First-principles data

Positive charge carriers (holes) in BaAgBiTe3 [P2_1/m, #11] was studied in HSE06+SOC, where its Seebeck coefficient at 300 K (doping 1e+21 per cm³) equals 8 μV/K. TaMnFe [Imma, #74] was studied in r²SCAN, where its energy above hull equals 30 meV/atom. W65Mo35 amorphous alloy was studied in r²SCAN (remark: a learned potential made the glass), where its Young's modulus equals 178.679 GPa. Within r2SCAN shifted to the HSE06 gap, Na2HgGaF8 [Cmmm, #65] is found to have a direct absorption at 589 nm of 0.017 per μm. Within r2SCAN with HSE06 band edges, a C dopant on an O site (C_O) in rock salt barium monoxide [Fm-3m, #225] (remark: further charges may be stable) is found to have a unpaired electrons (charge +2) of 2. eulytine-type Bi4Ge3O12(100)/cubic GaN(100) was studied in r2SCAN+rVV10 with HSE06 band edges (remark: this method missed its lab check), where its conduction offset (film less substrate) equals 1.78 eV. Positive charge carriers (holes) in C7H7LaN2O8 [P-1, #2] was studied in HSE06+SOC (remark: The holes are so heavy that they may hop rather than move in bands, which the calculation assumes), where its Seebeck coefficient at 600 K (doping 1e+18 per cm³) equals 799 μV/K, its Seebeck coefficient at 600 K (doping 1e+19 per cm³) equals 601 μV/K, its Seebeck coefficient at 600 K (doping 1e+20 per cm³) equals 403 μV/K and its Seebeck coefficient at 600 K (doping 1e+21 per cm³) equals 209 μV/K. La2Co2In [Cmmm, #65] was studied in r2SCAN+SOC, where its magnetic anisotropy constant equals 0.011 MJ/m³ and its magnetic anisotropy energy equals 0.0043 meV per magnetic atom. La2PtAu2 [C2/m, #12] was studied in r²SCAN, where its field gradient Vzz (Pt) equals -30.8 ×10²¹ V/m² and its field gradient's asymmetry (Pt) equals 0.78. Within r²SCAN, recoil-free γ-ray resonance absorption by gold-197 in Ni5AuAl4 [P4/mmm, #123] is found to have a quadrupole splitting (Au) of 0.07 mm/s. Within r2SCAN+rVV10 shifted to the HSE06 gap, HfTiN2Br2 [Pmm2] is found to have a direct absorption at 589 nm of 4.1 per μm. Y2OCl2 [C2/m] was studied in r2SCAN+rVV10, where its volume equals 23 Å³/atom.